EAM (force field) gives WMoCo6 [P4/mmm] a lowest q = 0 optical phonon frequency ν$_{opt}$ (minus sign if imaginary) of 108.3 cm⁻¹. r²SCAN gives hexagonal close-packed palladium a lowest q = 0 optical phonon frequency ν$_{opt}$ (minus sign if imaginary) of 62.60 cm⁻¹. GGA-PBEsol predicts that Ga$_4$PAs$_2$Sb [I$\bar{4}$2m, No. 121] has a lowest q = 0 optical phonon frequency ν$_{opt}$ (minus sign if imaginary) of 69.01 cm⁻¹. PET-OMat-S (machine-learned potential) gives RuPd2NiSi2 [P3m1] a lowest q = 0 optical phonon frequency ν$_{opt}$ (minus sign if imaginary) of 87.05 cm⁻¹.